First-principles data

We ran HSE06 on r2SCAN+rVV10 geometries on a bilayer of GaSe-type GaInS2 (S-In-Ga-S from the bottom) on GaSe in AbbA BccB stacking (sites lettered from the bottom, anions in capitals, strained to a common lattice) (remark: not checked against measurements) and found that its theoretical band gap is 1.97 eV.
We ran HSE on the B$_{\mathrm{i}}$ defect in alpha-quartz SiO$_2$ (net spin 0 μB at charge +1 and 1 μB at charge 0, in a metastable form at charge 0) (remark: one charge is never the lowest (negative U); such energies were too low in their lab check) and found that its vertical photoionization energy (electron release from charge 0) is 2.93 eV and its vertical emission energy if radiative (hole capture at charge 0) is 4.89 eV.
When an O atom (bonded to 1 In and 2 Ga; 3.37 Å from the defect) at interstitial H (charge +1; as a hydroxyl; nearest metals Zn at 2.3 Å, Zn at 2.6 Å, In at 2.7 Å, Ga at 2.7 Å and Zn at 2.7 Å) in amorphous InGaZnO$_4$ quenched at 270 K/ps is calculated with r²SCAN (remark: not checked against measurements; a learned potential made the glass; without the cell's charged background, about 0.2 eV higher per unit of positive charge; with the core hole its sign may differ), the initial-state O 1s binding-energy shift (relative to its element's mean in the defect-free film) is -0.32 eV and the initial-state O 1s binding-energy shift (relative to the same atom without the defect) is 0.06 eV.
We ran G0W0@ωB97X-D3(BJ)//ωB97X-D3(BJ) on gaseous IrCp(vtms)(CO) (name: carbonyl(cyclopentadienyl)(vinyltrimethylsilane)iridium) (remark: not checked against measurements) and found that its binding energy of occupied level 31 (counted from the highest, with levels of like energy grouped) is 33.6 eV.
We ran r2SCAN+rVV10//rev-vdW-DF2 on the elementary step HCOO* + * → HCO* + O* on Ir(100) (remark: not checked against measurements) and found that its reaction energy (each species adsorbed separately) is 0.02 eV.
When the etch step (*Ge)(*Si)(*SiH)GeH + HF(g) → (*Ge)(*SiH)GeHF + *SiH (HF breaking the Ge-Si back bond) on Si0.5Ge0.5(100)-(2×1), with one H on each dimer atom (at the Ge that starts bonded to H at 1.54, Si at 2.40, Si at 2.46 and Ge at 2.44 Å, whose 2.40 Å bond breaks, 1.22 nm² cell) is calculated with HSE06-D3(BJ)//r2SCAN+rVV10 (remark: its k-points omit Γ, so the gap may be too wide; one random arrangement of the alloy), the theoretical gap of the thin slab with its surface states (before the step) is 2.07 eV, the highest occupied level of the slab (before the step, relative to vacuum) is -5.26 eV, the lowest unoccupied level of the slab (before the step, relative to vacuum) is -3.19 eV, the theoretical gap of the thin slab with its surface states (at the transition state) is 1.83 eV and the theoretical gap of the thin slab with its surface states (with the products adsorbed) is 2.15 eV.
We ran optB88-vdW//rev-vdW-DF2 on Zr(CH3)2Cp2 adsorbed on Al-terminated D023-ZrAl3(110) (remark: the same calculation in rev-vdW-DF2 missed its lab check) and found that its adsorption energy (negative if bound) is -0.83 eV and its formation energy (against Zr(s), CH4(g) and H2(g)) is 9.87 eV.
When the Hf$_{\mathrm{La}}$–Hf$_{\mathrm{La}}$ center in hexagonal La$_2$O$_3$ (space group P$\bar{3}$m1) (charge +1, spin 1/2, about C1 symmetry, nucleus: La with 7 O at 2.39 to 2.63 Å, 4.01 Å from the atom with the most spin) is calculated with HSE (remark: this charge is never the stable one; the isotropic part lacks core polarization), the isotropic ¹³⁹La hyperfine coupling a is 20.0 MHz and the axial ¹³⁹La hyperfine coupling b (A∥ = a + 2b) is 0.52 MHz.
When Au on Si's site next to interstitial Li in diamond cubic Si (space group Fd-3m) (net spin 1 μB at charge -1 and 0 μB at charge -2) is calculated with r²SCAN (remark: one charge would lose its carrier to a band; such values missed their lab check), the relaxation energy (charge -1, from the geometry of charge -2) is 0.06 eV, the Huang Rhys factor (charge -1, from the geometry of charge -2) is 3.2, the effective phonon energy (charge -1, along the -1/-2 configuration coordinate) is 20 meV, the relaxation energy (charge -2, from the geometry of charge -1) is 0.07 eV, the Huang Rhys factor (charge -2, from the geometry of charge -1) is 3.7 and the effective phonon energy (charge -2, along the -1/-2 configuration coordinate) is 20 meV.
When Cl at the Σ3 (111)[1-10] symmetric tilt grain boundary (coherent twin) in fcc Rh (1.33 solute atoms per nm²) is calculated with GGA-PBEsol (remark: the same calculation in r2SCAN missed its lab check), the segregation energy from its most stable site in bulk Rh (negative if bound) (most stable site) is -0.11 eV.
We ran RPBE//r2SCAN+rVV10 on the removal of one surface atom as Au(g) on initially bare Au(111), after adsorbing 1.1 Cl per nm² (0.87 nm² cell) (remark: not checked against measurements; an upper bound) and found that its removal energy (at the easiest site found, with any ligands taken from the surface) is 2.65 eV.
We ran rev-vdW-DF2 on AlH(CH$_3$)$_2$* → AlH(CH$_3$)* + CH$_3$* on Al-terminated θ-CuAl$_2$(001) with 6.8 preadsorbed I atoms per nm² (1.46 nm² cell) (remark: the surface itself rearranges) and found that its Al-C distance in the transition state (breaking bond) is 2.79 Å, its magnitude of the transition state's imaginary frequency (rigid slab) is 81 cm-1 and its zero-point correction to the forward barrier is -0.01 eV.
When a Cl atom (bonded to Si of the surface) of the adsorbed product of the step SiCl3* → SiCl2* + Cl* (earlier: Si2Cl6 dissociates at its bond to SiCl3; SiCl3 = trichlorosilyl) on bare (0001)-oriented β-Si$_3$N$_4$ surface (coverage 0.67 per nm²) is calculated with r2SCAN ΔSCF on r2SCAN+rVV10 geometries (remark: its lab check passed, but had no case like this; the surface is metastable, as it has a lower form; the product may have lower forms), the core-level Cl 2p3/2 binding energy (from the vacuum level of the adsorbate-free surface, calibrated to one measured line) is 204.36 eV.
We ran GGA-PBEsol on diffusion of the pair of substitutional Al and a vacancy on Ti sites along the (011) twin boundary in C54 TiSi2 (with a the shortest axis and c the longest) (remark: not checked against measurements) and found that its migration barrier (along [01-1]) is 2.96 eV.
We ran r²SCAN on the V$_{\mathrm{S}}$ defect in cubic ZnS (charge -2, atom: S with 4 Zn at 2.32 to 2.73 Å, 3.6 Å from the defect) (remark: the vacancy's electrons may be shared out unevenly) and found that its Bader charge of S (ground state) is -0.95 e and its change in the Bader charge of S (from the perfect crystal) is -0.01 e.
When the removal of one surface atom as ZrF4(g) on OH-covered m-ZrO$_2$(001) with 7.5 nm⁻² bridge-bonded OH, after one-for-one F-for-OH exchange of 5.6 OH nm⁻² (1.07 nm² cell) is calculated with rev-vdW-DF2//r2SCAN+rVV10 (remark: not checked against measurements; an upper bound), the removal energy (at the easiest site found, with any ligands taken from the surface) is 4.80 eV.
When cobalt on the titanium sublattice at the γ$_{us}$ configuration for (10$\bar{1}$0) slip by 1/3[$\bar{1}$2$\bar{1}$0] in hexagonal Ti (space group P6$_3$/mmc) is calculated with r²SCAN (remark: not checked against measurements; a lower structure may be missing; this method probably overstates the magnetism), the segregation energy (on the site nearest the fault plane, negative if bound) is -0.163 eV and the segregation energy (on the lowest site near the fault, negative if bound) is -0.527 eV.
We ran DD-PBE0 on HSE06 geometries on the Co$_{\mathrm{Hf}}$ defect in ordered Hf$_{0.5}$Zr$_{0.5}$O$_2$ (space group Pc) (polar orthorhombic phase, Hf and Zr in alternate (001) planes, charge +1, spin 1, about C1 symmetry, nucleus: O with 1 Co at 1.88 Å, 1 Hf at 2.14 Å and 2 Zr at 2.15 to 2.30 Å, 1.88 Å from the atom with the most spin) (remark: a lower, rearranged state exists; the ground state is unsure) and found that its isotropic ¹⁷O hyperfine coupling a is 1.80 MHz, its axial ¹⁷O hyperfine coupling b (A∥ = a + 2b) is 4.05 MHz, its quadrupole coupling eQVzz/h of ¹⁷O is -5.45 MHz and its net spin on the atom (in its Voronoi cell) is -0.056 electrons.
We ran PBEsol at r2SCAN's lattice on the P$_{\mathrm{N}}$–Mn$_{\mathrm{Ga}}$ center in wurtzite GaN (space group P6$_3$mc) (charge +1, Cs but nearly C3v symmetry) and found that its bond length P-Mn (at the defect) is 2.160 Å.
We ran DD-r2SCAN on the Ni$_{\mathrm{Ge}}$ defect in diamond-cubic Ge (space group Fd$\bar{3}$m) (in its lowest form at each charge) (remark: the spin is unsure) and found that its relaxation volume (charge -1, Fermi level at the valence band top) is -7.7 Å³, its relaxation volume (charge -1, Fermi level at the conduction band bottom) is -15.4 Å³, its slope of the formation energy with tensile biaxial strain in the (001) plane (charge -1, Fermi level at the valence band top, minimum over orientations) is -51 meV/%, its slope of the formation energy with tensile biaxial strain in the (001) plane (charge -1, Fermi level at the valence band top, maximum over orientations) is 94 meV/%, its slope of the formation energy with tensile strain under uniaxial stress along [110] (charge -1, Fermi level at the valence band top, minimum over orientations) is -62 meV/% and its slope of the formation energy with tensile strain under uniaxial stress along [110] (charge -1, Fermi level at the valence band top, maximum over orientations) is 46 meV/%.
When t-phase HfO$_2$ (space group P42/nmc) with 6.25 cation% Ca and 6.25 cation% W (stress-free, one quasi-random Hf28Ca2W2O64 cell) is calculated with r²SCAN (remark: the same calculation in r2SCAN+rVV10 missed its lab check; the tetragonal cell is distorted, and is tetragonal only on average; linear only in small fields; functionals disagree widely), the mean static permittivity (at fixed strain) is 59.2, the lowest principal static permittivity (at fixed strain) is 20.4, the middle principal static permittivity (at fixed strain) is 48.9 and the highest principal static permittivity (at fixed strain) is 108.3.
When gaseous BMe2(OAc) (name: (acetato)dimethylborane) is calculated with binary-encounter-Bethe (BEB) theory on G0W0 levels//ωB97X-D3(BJ) (remark: not checked against measurements), the total electron-impact ionization cross section at 100 eV is 15.6 Å², the total electron-impact ionization cross section at 200 eV is 12.7 Å², the total electron-impact ionization cross section at 500 eV is 7.57 Å² and the total electron-impact ionization cross section at 1000 eV is 4.63 Å².
We ran LDA + Kubo-Greenwood on PBEsol geometries on chlorine atoms randomly occupying cobalt lattice sites in cubic CoSi$_2$ (space group Fm$\bar{3}$m) (5.8 per 100 lattice sites, or 17% of the Co sites, atoms at rest, averaged over directions) (remark: many defects may have changed form on relaxing; not fully relaxed) and found that its residual resistivity is 199 μΩ cm and its residual resistivity per defect concentration is 34 μΩ cm per % of sites.
We ran HSE on Hg on Al's site in wurtzite AlN (space group P63mc) (charge +1, spin 1, about Cs symmetry, nucleus: N with 3 Al at 1.85 to 1.90 Å and 1 Hg at 2.11 Å, 3.52 Å from the atom with the most spin, mean of 2 alike) and found that its net p spin on the atom (in its PAW sphere) is 0.122 electrons.